Calculated properties

Task: estimate the MACE-MPA-0 (machine-learned potential) result for HfZnN₂ [I-42d].
Answer: enthalpy of formation -0.96 eV per atom